First-principles data

Au4SrBa5 (C2/m) / r²SCAN / G 9.2 GPa / modulus of elasticity in tension 23.8 GPa / Poisson ratio (ν) 0.30 / D_calc 6.00 g/cc / B 19.3 GPa / A^U 0.56
AlVO3 (P21/m) / r2SCAN+U / G 76.3 GPa / modulus of elasticity in tension 193 GPa / Poisson ratio (ν) 0.27 / D_calc 3.87 g/cc / B 129 GPa / A^U 1.8
Tl5V3Cl12 (P-62m) / r2SCAN+U+rVV10 / G 10.1 GPa / modulus of elasticity in tension 27.1 GPa / Poisson ratio (ν) 0.34 / D_calc 5.01 g/cc / B 28.8 GPa / A^U 1.4
In2MgBaGe (Imm2) / r²SCAN / G 24.5 GPa / modulus of elasticity in tension 61.7 GPa / Poisson ratio (ν) 0.26 / D_calc 5.59 g/cc / B 42.6 GPa / A^U 0.24
Al2Os2LaB (P4/mmm) / r²SCAN / G 108 GPa / modulus of elasticity in tension 264 GPa / Poisson ratio (ν) 0.22 / D_calc 9.58 g/cc / B 151 GPa / A^U 0.32
VHf5N6 (C2/m) / r²SCAN / G 168 GPa / modulus of elasticity in tension 417 GPa / Poisson ratio (ν) 0.24 / D_calc 12.6 g/cc / B 268 GPa / A^U 0.34
CuBr2·4H2O (P2_1/c) / r2SCAN+rVV10 / G 10.2 GPa / modulus of elasticity in tension 26.6 GPa / Poisson ratio (ν) 0.30 / D_calc 2.95 g/cc / B 22.1 GPa / A^U 0.57
Al4AgPd3Sr2 (P-4m2) / r²SCAN / G 20.7 GPa / modulus of elasticity in tension 57.3 GPa / Poisson ratio (ν) 0.38 / D_calc 5.75 g/cc / B 81.1 GPa / A^U 1.4
ScInTe2 (R3m) / r2SCAN+rVV10 / G 21.7 GPa / modulus of elasticity in tension 54.2 GPa / Poisson ratio (ν) 0.25 / D_calc 5.67 g/cc / B 35.8 GPa / A^U 0.12
Sc2PdAl6 (P-3m1) / r²SCAN / G 40.1 GPa / modulus of elasticity in tension 106 GPa / Poisson ratio (ν) 0.32 / D_calc 3.76 g/cc / B 96.2 GPa / A^U 0.74
Au (R-3m) / r²SCAN / G 22.3 GPa / modulus of elasticity in tension 63.8 GPa / Poisson ratio (ν) 0.43 / D_calc 18.6 g/cc / B 153 GPa / A^U 0.41 [measured: Au (Fm-3m): shear modulus 27.9 GPa (polycrystal, cast block, average over directions, torsion), Poisson's ratio 0.41 (polycrystalline average); Au (fc cubic, Fm-3m): density 19.3 g/cm³ (293 K); Au (fcc, Fm-3m): Young's modulus 80 GPa (298 K), bulk modulus 171 GPa (298 K, from elastic constants)]
IrCrSc2O8 (Cmmm) / r²SCAN / G 91.9 GPa / modulus of elasticity in tension 240 GPa / Poisson ratio (ν) 0.31 / D_calc 5.78 g/cc / B 201 GPa / A^U 2.4
Cs2Li2SiO4 (P-1) / r²SCAN / G 22.3 GPa / modulus of elasticity in tension 57.1 GPa / Poisson ratio (ν) 0.28 / D_calc 4.30 g/cc / B 40.0 GPa / A^U 1.2
VK3O2S2 (P2_1/c) / r²SCAN / G 11.9 GPa / modulus of elasticity in tension 30.2 GPa / Poisson ratio (ν) 0.27 / D_calc 2.31 g/cc / B 21.7 GPa / A^U 0.50
Ba2CdUO6 (Fm-3m) / r²SCAN / G 49.4 GPa / modulus of elasticity in tension 129 GPa / Poisson ratio (ν) 0.31 / D_calc 7.40 g/cc / B 115 GPa / A^U 0.03
Ta3FeRu2 (Cmmm) / r²SCAN / G 87.2 GPa / modulus of elasticity in tension 234 GPa / Poisson ratio (ν) 0.34 / D_calc 14.4 g/cc / B 250 GPa / A^U 0.04